Computed values

Cd6 Se1 Te5 [Cm, #8], +0.75% biaxial strain in the (010) plane / HSE06 / theoretical smallest direct gap 1.290 eV / energy relative to the unstrained cell 0.776 meV/atom / mean in-plane stress, positive in tension 0.486 GPa
Cd2 Hf3 Ru1 [P4/mmm, #123] / PET-OMat-S (machine-learned potential) / elastic constant C44 50.14 GPa / Poisson's ratio (Hill average) 0.340 / longitudinal speed of sound in a polycrystal 3.620 km/s / transverse speed of sound in a polycrystal 1.781 km/s / elastic Debye temperature 219.3 K
C1 Ge3 Hf1 Si3 [R3m, #160] / PET-OMat-S (machine-learned potential) / shear modulus (Hill average) 41.01 GPa / Young's modulus (Hill average) 106.8 GPa / elastic constant C11 155.9 GPa / elastic constant C12 61.39 GPa / elastic constant C13 53.99 GPa / elastic constant C33 160.5 GPa
Hf2ZrPt3Zn3 [Amm2] / rSCAN (remark: doubtful: it includes the strain energy of another functional's geometry) / energy of formation -0.89 eV per atom
Ga1 Nb6 Ti1 [Amm2, #38] / HSE06 (remark: doubtful: it includes the strain energy of another functional's geometry) / energy of formation -0.10 eV per atom
Br2 Li5 N1 [Immm, #71] / PBEsol / theoretical band gap 2.17 eV
Cu2 La1 Y1 [Fm-3m, #225] / HSE06 / theoretical band gap 0.00 eV
Li2Ca2SbBi [P-6m2] / r²SCAN / energy of formation -1.01 eV per atom
Cd2 Mg2 S5 Zn1 [I-4m2, #119] / PBEsol / bulk modulus 63 GPa
Au2 Cd1 Mg5 Pt4 [I4/mmm, #139] / HSEsol / volume 16.0 Å³ per atom
ScZn2SbS6 [R3] / r2SCAN+rVV10 (remark: doubtful) / mean electron mass 0.68 electron masses
Ga2 Ir1 Ru1 Sr1 [I-4m2, #119] / SOGGA / energy of formation -0.32 eV per atom
BeHg3S4 [P-43m] / HSE12 / theoretical smallest direct gap 1.847 eV / hole mass (harmonic mean over directions) 0.850 m_e
Al4 B1 P4 Sb1 [R3m, #160], at 3 GPa / LAK / density of states within about 0.2 eV of the Fermi level 0.082 states/eV per atom
gamma-MoC [P-6m2, #187], +2% biaxial strain in the (10-10) plane / r²SCAN (remark: without LO-TO splitting) / top optical phonon 575 cm⁻¹
InAlBi2 [Pmmn], on the lattice of InAlSb2 / r²SCAN / lowest optical phonon at the zone centre (negative if imaginary) 12.92 cm⁻¹